Computed values

We ran DFT-PBEsol on CdLiRbS2 (space group I-4m2, #119) and found that its frequency of the lowest Γ-point optical mode (negative values denote imaginary frequencies) is 52.05 cm⁻¹, its average ε_∞ is 4.619 and its mean long-wavelength refractive index is 2.149.
When Ruddlesden-Popper MnO4Sr2 ((100) plane strained biaxially by +2.4%) is calculated with DFT-PBEsol (remark: not the ground state), the frequency of the lowest Γ-point optical mode (negative values denote imaginary frequencies) is -128.2 cm⁻¹.
When CrNb5 (space group Cmmm, #65) (under 5 GPa) is calculated with DFT-r2SCAN, the frequency of the lowest Γ-point optical mode (negative values denote imaginary frequencies) is 128.3 cm⁻¹.
We ran DFT-PBEsol on hafnium zirconate (space group Pc, #7) ((001) plane strained biaxially by +0.5%) and found that its frequency of the lowest Γ-point optical mode (negative values denote imaginary frequencies) is 123.2 cm⁻¹, its average ε_∞ is 5.329 and its mean long-wavelength refractive index is 2.308.
We ran DFT-PBEsol on AgCuTl2S4 (space group I-4) (remark: metallic, and in good metals electrons carry most of the heat; the lattice part leaves out scattering by electrons, so may be too high) and found that its frequency of the lowest Γ-point optical mode (negative values denote imaginary frequencies) is 45.57 cm⁻¹, its κ_l,avg (300 K) is 3.307 W/m·K, its lattice thermal conductivity perpendicular to the c axis at 300 K is 3.365 W/m·K, its lattice thermal conductivity parallel to c (300 K) is 3.191 W/m·K and its average lattice thermal conductivity of the isotopically pure crystal at 300 K is 3.316 W/m·K.
We ran r2SCAN+D3(BJ) on H2AlBr5 (space group P1) and found that its frequency of the lowest Γ-point optical mode (negative values denote imaginary frequencies) is 31.37 cm⁻¹.
We ran PET-OMAD-S (machine-learned potential) on Al2GaN4Sc (space group Cmmm, #65) (ε_[100] = +0.75%, uniaxial) and found that its frequency of the lowest Γ-point optical mode (negative values denote imaginary frequencies) is 181.2 cm⁻¹.
When Mg3Pd4Ti (space group P4/mmm, #123) is calculated with PET-OMat-S (machine-learned potential), the frequency of the lowest Γ-point optical mode (negative values denote imaginary frequencies) is 62.86 cm⁻¹.
We ran PET-OMAD-S (machine-learned potential) on AlAs5Ga2Tl2 (space group R3m, #160) and found that its frequency of the lowest Γ-point optical mode (negative values denote imaginary frequencies) is 23.32 cm⁻¹.
We ran DFT-r2SCAN on stannite Cu2CdSiTe4 (space group I-42m) (-1% uniaxial strain along [100]) and found that its frequency of the lowest Γ-point optical mode (negative values denote imaginary frequencies) is 44.31 cm⁻¹.
When Be2Cd2STe3 (space group Pmm2, #25) (lattice fixed to that of Be2Hg2STe3) is calculated with DFT-PBEsol, the frequency of the lowest Γ-point optical mode (negative values denote imaginary frequencies) is 28.48 cm⁻¹.
When InMg2Ru (space group Imm2, #44) is calculated with DFT-PBEsol, the frequency of the lowest Γ-point optical mode (negative values denote imaginary frequencies) is 87.14 cm⁻¹, the electron-phonon interaction constant lambda is 0.402 and the electron mean free path (EMFP) at 300 K is 6.193 nm.